| Crystal | Space group | Functional | Total magnetic moment per atom [μB/atom] |
|---|---|---|---|
| Zn2OSe | I-42d | HSE06 hybrid DFT | 0.00 |
| BeZnSn2As4 | I-4 | HSE06 hybrid DFT | 0.00 |